| crystal | space group | case | functional | result |
|---|---|---|---|---|
| Mg6In8Ga | R-3 | - | r²SCAN | lattice constant a 8.313 Å; lattice constant c 18.04 Å; density 5.231 g/cm³; mean distance to the nearest neighbour 2.996 Å; shortest distance between two atoms 2.977 Å |
| PtSn$_{4}$S$_{9}$Se | Cm, #8 | - | r2SCAN+D3(BJ) | lattice constant a 22.20 Å; lattice constant b 3.658 Å; lattice constant c 8.659 Å; density 5.076 g/cm³; mean distance to the nearest neighbour 2.508 Å; β of the conventional cell 105.1 ° |
| Zn$_{2}$Ag$_{2}$Sr$_{3}$P$_{4}$ | P-3m1, #164 | antimony dopant on a phosphorus site ($\mathrm{Sb_{P}}$) (3-fold site), 1 in every 12 substituted | r²SCAN | lattice constant a 4.335 Å; lattice constant c 15.44 Å; mean distance from the doped site to its 3 nearest neighbours 2.657 Å; change in volume per atom 2.532 % |
| SnCuPt$_{4}$ | C2/m, #12 | - | r²SCAN | lattice constant a 4.507 Å; lattice constant b 9.524 Å; lattice constant c 4.469 Å; density 17.10 g/cm³; mean distance to the nearest neighbour 2.699 Å; β of the conventional cell 102.9 ° |
| K2PdF4 | P4/mmm | - | HSE06 | lattice constant a 6.166 Å; lattice constant c 3.516 Å |
| Ga$_{2}$Cu$_{2}$NiPdZr$_{2}$ | P-4m2, #115 | aluminum dopant on a gallium site ($\mathrm{Al_{Ga}}$), 1 in every 8 substituted | r²SCAN | lattice constant a 4.362 Å; lattice constant c 6.312 Å; mean distance from the doped site to its 14 nearest neighbours 2.860 Å; change in volume per atom 0.128 % |
| LaInOSe2 | P4/nmm | - | HSE06 | lattice constant a 4.124 Å; lattice constant c 13.49 Å; density 6.193 g/cm³; mean distance to the nearest neighbour 2.480 Å; shortest distance between two atoms 2.389 Å |
| ordered CdS$_{0.5}$Te$_{0.5}$ | R3m, #160 | - | r²SCAN | lattice constant a 4.393 Å; lattice constant c 86.32 Å |
| Zr$_{5}$Ge$_{3}$ | Fmmm, #69 | - | r²SCAN | lattice constant a 10.04 Å; lattice constant b 10.04 Å; lattice constant c 12.54 Å |
| CuMgCa | Pbcm, #57 | indium dopant on a magnesium site ($\mathrm{In_{Mg}}$), 1 in every 8 substituted | r²SCAN | lattice constant a 5.771 Å; lattice constant b 7.928 Å; lattice constant c 5.999 Å; mean distance from the doped site to its 6 nearest neighbours 2.825 Å; change in volume per atom -0.427 % |
| Rh$_{5}$La$_{2}$B$_{4}$ | Fmmm, #69 | cobalt dopant on a rhodium site ($\mathrm{Co_{Rh}}$) (site 1 of 3), 1 in every 15 substituted | r²SCAN | lattice constant a 5.518 Å; lattice constant b 9.944 Å; lattice constant c 11.30 Å; mean distance from the doped site to its 4 nearest neighbours 2.101 Å; change in volume per atom -1.149 % |
| TiHf$_{7}$C$_{2}$N$_{2}$ | Pmm2, #25 | tungsten dopant on a hafnium site ($\mathrm{W_{Hf}}$) (site 4 of 5), 1 in every 21 substituted | r²SCAN | lattice constant a 3.260 Å; lattice constant b 7.606 Å; lattice constant c 7.386 Å; mean distance from the doped site to its 3 nearest neighbours 2.160 Å; change in volume per atom -1.273 % |
| In5Ga2As3Sb4 | Cm | - | r²SCAN | lattice constant a 7.655 Å; lattice constant b 4.420 Å; lattice constant c 25.44 Å |
| RbCs$_{2}$AsF$_{6}$ | Fm-3m, #225 | lead dopant on an arsenic site ($\mathrm{Pb_{As}}$), 1 in every 4 substituted | r²SCAN | lattice constant a 9.519 Å; mean distance from the doped site to its 6 nearest neighbours 2.210 Å; change in volume per atom 2.813 % |
| NbS (niobium monosulfide) | P-3m1, #164 | molybdenum dopant on a niobium site ($\mathrm{Mo_{Nb}}$), 1 in every 18 substituted | r²SCAN | lattice constant a 3.294 Å; lattice constant c 6.617 Å; mean distance from the doped site to its 6 nearest neighbours 2.508 Å; change in volume per atom -0.414 % |
| W$_{3}$NbSe$_{4}$Te$_{4}$ | Pm, #6 | - | r2SCAN+rVV10 | lattice constant a 5.993 Å; lattice constant b 3.456 Å; lattice constant c 13.62 Å |
| SrSnO3 | Imma | Ir substituting for Sr, 1 in 8 | r²SCAN | lattice constant a 5.733 Å; lattice constant b 8.016 Å; lattice constant c 5.725 Å; mean distance from the doped site to its 5 nearest neighbours 2.369 Å; change in volume per atom -0.818 % |
| ordered Sc$_{1.5}$Al$_{0.5}$N | P6$_{3}$/mmc, #194 | - | r²SCAN | lattice constant a 3.197 Å; lattice constant c 19.69 Å |
| IrSrSi | P4/nmm, #129 | - | r²SCAN | lattice constant a 4.093 Å; lattice constant c 8.853 Å; density 6.896 g/cm³; mean distance to the nearest neighbour 2.673 Å; shortest distance between two atoms 2.388 Å |
| BiHgAs | R3m, #160 | - | PBEsol | lattice constant a 4.003 Å; lattice constant c 17.45 Å; density 9.963 g/cm³; mean distance to the nearest neighbour 2.872 Å; shortest distance between two atoms 2.828 Å |
| calcium titanate-type magnesium aluminum oxide | - | zinc dopant on a magnesium site ($\mathrm{Zn_{Mg}}$), 1 in every 6 substituted | HSE06 | lattice constant a 2.773 Å; lattice constant b 9.163 Å; lattice constant c 9.378 Å; mean distance from the doped site to its 6 nearest neighbours 2.153 Å; change in volume per atom 0.279 % |
| TiSn2S2Se4 | P-3m1 | Sc substituting for Ti, 1 in 4 | r2SCAN+D3(BJ) | lattice constant a 3.708 Å; lattice constant c 18.09 Å; mean distance from the doped site to its 6 nearest neighbours 2.669 Å; change in volume per atom 0.284 % |
| CoFrF$_{3}$ | P6$_{3}$/mmc, #194 | iron dopant on a cobalt site ($\mathrm{Fe_{Co}}$), 1 in every 6 substituted | r²SCAN | lattice constant a 6.429 Å; lattice constant c 5.174 Å; mean distance from the doped site to its 6 nearest neighbours 2.001 Å; change in volume per atom -1.415 % |
| Pt$_{3}$Mg$_{2}$Si | R-3m, #166 | lead dopant on a magnesium site ($\mathrm{Pb_{Mg}}$), 1 in every 8 substituted | r²SCAN | lattice constant a 5.458 Å; lattice constant c 11.41 Å; mean distance from the doped site to its 16 nearest neighbours 3.152 Å; change in volume per atom 2.099 % |